DFT results

| crystal | symmetry | case | method | remark | magnetization M [μ_B/atom] | experiment |
|---|---|---|---|---|---|---|
| Fe2Ni | P-3m1, #164 | using the NiAl2 cell parameters | RPBE | - | 2.2 | - |
| SnZrCo2H6 | Amm2, #38 | in the ferromagnetic phase | optB86b-vdW | - | 0.0 | - |
| Ba2NiCdC6 | Fm-3m | - | GGA-PBEsol | doubtful | 0.3 | - |
| CsCl-type HgMn | - | (111)-plane biaxial strain: +1.5% | GGA-PBE | - | 0.0 | - |
| NbVO4 | Cmmm, #65 | - | DFT-LDA | - | 0.3 | - |
| CoRh | P-6m2, #187 | (0001)-plane biaxial strain: -2% | GGA-PBE | - | 1.2 | - |
| Nb2VCN2 | P-3m1 | - | SCAN | - | 0.3 | - |
| Ni2Pd4Fe3Si3 | P-3m1, #164 | - | AM05 | - | 0.8 | - |
| cubic SRO | Pm-3m, #221 | at 5 GPa | HSE | - | 0.4 | SrRuO3 (perovskite) at ambient pressure: saturation moment per atom 0.32 μB (approximate, ground state) |
| FePt | P-6m2 | - | rVV10 | - | 1.6 | FePt (L1_0, P4/mmm): saturation moment per atom 1.7 μB (approximate value, magnetometry) |
| iron(II) telluride | - | 2D slab | GGA-PBE | - | 1.0 | - |
| Ni4Pt2RuCo | Pmmm, #47 | - | GGA-PBEsol | - | 0.3 | - |